Calculated properties

We ran DFT (r2SCAN) on PdFe2B2 (#127) and found that its stiffness matrix element C13 is 165.4 GPa, its stiffness matrix element C33 is 242.2 GPa, its stiffness matrix element C44 is 146.8 GPa, its maximum spin magnetic moment on a single atom is 2.579 Bohr magnetons, its Poisson's ratio (Voigt–Reuss–Hill average) is 0.295 and its aggregate compressional wave velocity VP is 6.539 km s⁻¹.
When Mo (Im-3m) is calculated with DFT (LDA), the electronic density of states near the Fermi level (within about 0.4 eV) is 0.682 states/eV per atom, the Hill shear modulus is 127.0 GPa, the Hill-averaged Young's modulus is 332.5 GPa, the stiffness matrix element C11 is 505.8 GPa, the stiffness matrix element C12 is 182.4 GPa and the stiffness matrix element C44 is 108.0 GPa. In the lab, it shows a shear modulus of 125.6 GPa, a Young's modulus of 330 GPa (bcc), a C11 of 463 GPa (bcc, single crystal, 300 K), a C12 of 179 GPa (single crystal) and a C44 of 109 GPa (single crystal, 293 K).